Computed values

Al4RhY2Ge2 (space group I4/mmm) / r2SCAN / reflectance (450 nm): 46 % / reflectance (550 nm): 44 % / reflectance (633 nm): 43 % / reflectance (650 nm): 43 %
Sc2SmRb3Te6 (space group C2/m) / r2SCAN+rVV10 shifted to the HSE06 gap / refractive index at long wavelengths: 2.55 / electronic permittivity: 6.51 / refractive index at 589 nm: 2.94 / birefringence at long wavelengths: 0.204 / birefringence at 589 nm: 0.432 / onset of direct absorption at 1 per μm: 2.43 eV
CdAuEu (space group Pnma) / r2SCAN / permittivity at 633 nm (ε1): -7.2 / permittivity at 633 nm (ε2): 14
TiScP (space group P4/nmm) / r2SCAN / interband ε2 (0.5 eV): 36 / interband ε2 (0.75 eV): 24 / interband ε2 (1 eV): 26 / interband ε2 (1.25 eV): 24 / interband ε2 (1.5 eV): 20 / interband ε2 (2 eV): 13